First-principles data

DFT (r2SCAN) predicts that a (110)-oriented In1 Pt1 Zn1 surface [F-43m, #216] (d_slab = 4.3 Å) has a density of states within about 0.2 eV of the Fermi energy of 0.325 states/eV per atom.
hybrid DFT (HSE06) gives a (11-20)-oriented K1 P1 Zn1 surface [P-6m2, #187] (d_slab = 8.1 Å) a calculated E_gap of 1.8 eV.